r2SCAN with HSE06's shift predicts that amorphous Si$_{35}$Zr$_{3.5}$O$_{30.8}$N$_{30.8}$ (remark: a learned potential made the glass) has a computed Tauc band gap of 4.05 eV and a refractive index n at λ = 633 nm of 1.831.

r2SCAN predicts that amorphous Hf28Zn14Te58 oxide (remark: a learned potential made the glass) has a static dielectric constant of 16.4.

r2SCAN gives amorphous Hf$_{18.5}$Al$_{12.3}$La$_{5.4}$O$_{63.7}$ (remark: a learned potential made the glass) a static dielectric constant of 16.8.

r2SCAN+rVV10 predicts that amorphous SiTe$_9$ (remark: a learned potential made the glass) has a mass density of 5.342 g/cc, a modulus of elasticity of 17.9 GPa, an average number of nearest neighbors per atom of 2.36, an avg. bond length of 2.731 Å and a formation energy per atom (E$_{form}$) of 0.0931 eV atom⁻¹.

r2SCAN gives amorphous germanium-tellurium-sulfur (29 at.% Ge, 7 at.% Te and 64 at.% S) (remark: a learned potential made the glass) a static dielectric constant of 6.63.

r2SCAN+rVV10 predicts that amorphous Ga50In43Zn7 oxide (remark: a learned potential made the glass) has a mass density of 6.026 g/cc, a modulus of elasticity of 105 GPa, a mean cationic coordination number ⟨CN⟩ of 4.96, an avg. bond length of 2.018 Å and a formation energy per atom (E$_{form}$) of -1.88 eV atom⁻¹.

r2SCAN with HSE06's shift predicts that amorphous germanium-arsenic-selenium-sulfur (37 at.% Ge, 22 at.% As, 16 at.% Se and 25 at.% S) (remark: a learned potential made the glass; this method failed a lab check: Tauc gap, between like materials) has a computed Tauc band gap of 1.14 eV.

r2SCAN+rVV10 gives amorphous Hf$_{19.2}$Al$_{18.5}$O$_{54.9}$N$_{7.5}$ (remark: a learned potential made the glass) a mass density of 7.142 g/cc, a modulus of elasticity of 160 GPa, a mean cationic coordination number ⟨CN⟩ of 5.50, an avg. bond length of 2.000 Å and a formation energy per atom (E$_{form}$) of -3.23 eV atom⁻¹.